First-principles data

Compound & Symmetry & Case & Method & Remark & Result & expt. \\
\hline
Ca₂Zn₇Al intermetallic & P4̄m2 & substitutional La impurity at the Ca site, 1 in 8 & HSE06 & - & substitution energy E_sub -0.94 eV & - \\
Sr & Im-3m & (111) surface, 5.4 Å film & WC & - & E_vac − EF 1.18 eV & Sr (Fm-3m): work function = 2.76 eV \\
RuZnCd₅ intermetallic & Immm & - & HSE06 & - & calculated bandgap 0.00 eV & - \\
Sr₂TiPd₃As₄ (strontium titanium palladium arsenide) & P4̄m2 & - & optB86b-vdW & - & density of states within about 0.4 eV of the Fermi energy 0.484 states/eV per atom & - \\
CrPt₃ intermetallic & I4/mmm & substitutional Co impurity at the Pt site (site 1 of 2), 1 in 24 & PBEsol & - & density of states within about 0.4 eV of the Fermi energy 1.078 states/eV per atom; spin polarisation in the vicinity of the Fermi level -5.91 %; total spin moment per cell 2.944 μ_B; maximum site-projected spin moment 2.532 μ_B & - \\
BaScSi & P4/nmm & (100) surface, 7.2 Å film & r2SCAN & - & calculated bandgap 0.00 eV & - \\
LaAg₃In₂ intermetallic & P6₃/mmc & neutral La vacancy, 36-atom cell, from the pure elements & PBEsol & doubtful & defect formation energy 3.07 eV & - \\
KHfO₃ (potassium hafnium oxide) & C2/m & - & r2SCAN & - & B0 113 GPa & - \\
KIrS₂ (potassium iridium sulfide) & R3̄m & (112̄0) slab, 5.6 Å film & MACE-MPA-0 (machine-learned potential) & - & surface energy γ 0.72 J/m2 & - \\
Al₂InNAs₂ (112̄0) surface & P3m1 & 5.8 Å film & r2SCAN+rVV10 & - & surface energy γ 0.97 J/m2 & - \\
Mg2BiN & R-3m & (11-20) surface, 9.9 Å film & PBEsol & - & E_vac − EF 4.17 eV & - \\
Cu2HgSnTe4 & I-42m & Cr substituting for Sn, 1 in 4 & MACE-MPA-0 (machine-learned potential) & - & substitution energy E_sub 0.85 eV & - \\